Simulation summary

With DFT-PBE, we obtain for MnP-type iridium monosilicide a density of 12.71 g/cm³, an energy above competing phases of -33 meV/atom, a cohesive energy of 6.63 eV/atom and a states at Fermi level of 0.40 per eV per atom. Measurements on it find a density of 13.065 g/cm³ (X-ray). Calculations on NbO4Rh in C2/m, No. 12 with DFT (r2SCAN) yield an energy of formation of -2.07 eV per atom.